DFT results

HSE predicts that the point defect Ni$_\text{Ti}$ in anatase (titanium dioxide) (charge +1, spin 1/2, about Cs symmetry, nucleus: Ti with 6 O at 1.81 to 2.17 Å, 2.17 Å from the atom with the most spin) (remark: not checked against measurements; a lower, rearranged state exists) has a quadrupole coupling constant eQV_zz/h for titanium-47 of 31.7 MHz and an electric field gradient asymmetry parameter of 0.02. rev-vdW-DF2 predicts that MeCpH adsorbed on Si-terminated ZrSi2(021) (axes c < a < b) (MeCpH: 1-methylcyclopentadiene) has an adsorption-induced change in zero-point energy of 0.02 eV, a net Bader charge of the adsorbate of -1.15 e, a ΔWF on adsorption, 0.92 nm² per adsorbate of -0.86 eV and a wavenumber of the stiffest harmonic adsorbate mode of 3000 cm^-1. PBEsol + harmonic transition-state theory on rescaled r2SCAN geometries and vibrations predicts that Cl$_\text{i}$ diffusion in Al$_3$Ni$_2$ (space group No. 164) (in the fastest direction, within the (001) plane, under 1 bar each of HCl and H2, as if the solution stayed dilute and no compound formed) (remark: not checked against measurements; the lowest interstitial has a host atom off its site, which may take a high barrier to reach; in the undisturbed crystal it would dissolve less, bind to vacancies much more strongly and perhaps move faster; one hop wasn't confirmed by a DFT saddle, so a barrier may be higher; reaching this path from the most stable site may cost more) has a log10 permeability in atoms/(m·s) at 100 °C of -29.7, a log10 permeability in atoms/(m·s) at 400 °C of -8.6 and a log10 permeability in atoms/(m·s) at 800 °C of 1.2. r²SCAN predicts that the V$_\text{F}$-V$_\text{F}$ associate in fluorite calcium fluoride (in its lowest form at each charge) (remark: not checked against measurements) has a transition level ε(0/-) measured from the VBM of 7.49 eV, a pressure derivative of the (0/-1) level position above the valence-band maximum of 39 meV/GPa and a ∂(E$_{CBM}$ − ε(0/-1))/∂P of 28 meV/GPa. HSE predicts that the Te$_\text{Si}$-Te$_\text{Si}$ associate in Si (silicon) (charge +1, spin 1/2, about C3v symmetry, nucleus: Si with 4 Si at 2.34 to 2.36 Å, 5.75 Å from the atom with the most spin, mean of 3 alike) (remark: probably depends on the cell's size; the isotropic part lacks core polarization) has a ²⁹Si isotropic hyperfine coupling constant of -17.8 MHz and a ²⁹Si anisotropic HFCC A$_{aniso}$ (A∥ = A$_{iso}$ + 2A_aniso) of -0.33 MHz. r2SCAN+rVV10 predicts that the etch step (*N)3SiF + H(g) → (*N)2SiF• + *NH (H• breaking the Si-N back bond, from the N side) on amorphous Si3N4 with 4.3 F and 4.3 NH per nm² (at a site with one Si that starts bonded to F at 1.58, N at 1.73, N at 1.77 and N at 1.80 Å, whose 1.73 Å bond breaks, 1.16 nm² cell) (remark: one patch of a glass that a learned potential made; one site of one small amorphous model; the saddle covers only a later part of the step; the surface is metastable, as it has a lower form) has a ZPE correction to the activation energy from the adsorbed state of 0.17 eV and a zero-point energy difference, transition state minus isolated reactants of 0.27 eV. HSE06 on r2SCAN geometries predicts that a Ga atom (bonded to 4 O; 3.79 Å from the defect) at an O vacancy (charge +2; the missing O was bonded to 2 In, 1 Ga and 1 Zn; nearest metals In at 2.3 Å, In at 2.5 Å, Ga at 2.5 Å, Zn at 2.5 Å and In at 3.3 Å) in amorphous oxide with a metal composition of In:Ga:Zn = 1:2:1 (remark: such values missed their lab check; a learned potential made the glass) has a ⁷¹Ga quadrupolar coupling constant C_Q of 14.0 MHz. DD-PBE0 on HSE06 geometries gives La on Hf's site next to N on O's site in HfZrO4 (space group Pc) (polar orthorhombic phase, Hf and Zr in alternate (001) planes, charge +1, spin 1/2, on the O site with 2 Hf and 2 Zr at a mean 2.19 Å, about C1 symmetry, nucleus: O with 2 Zr at 2.15 to 2.36 Å and 2 Hf at 2.18 to 2.33 Å, 2.57 Å from the atom with the most spin) (remark: this charge is never the stable one) an isotropic hyperfine parameter a for ¹⁷O of -12.5 MHz, an anisotropic ¹⁷O hyperfine coupling constant b (A∥ = a + 2b) of -6.60 MHz, an eQV_zz/h at the ¹⁷O nucleus of -0.80 MHz and a Voronoi atomic spin population ρ of 0.038 electrons.